DFT results

anti-Ruddlesden-Popper Sr4P2O [I4/mmm], +4.5% biaxial strain in the (001) plane by DFT-PBE → volume 28.5 Å³/atom
trigonal ordered WSe0.5Te1.5 [P3m1, no. 156], biaxial ε_∥ = -2.4%, (0001) plane by PBE+D3(BJ) → volume 22.2 Å³/atom